DFT results

When Mn2TiSi [Fm-3m, no. 225] is calculated with DFT (PBE), the net moment is 0.49 μB/atom.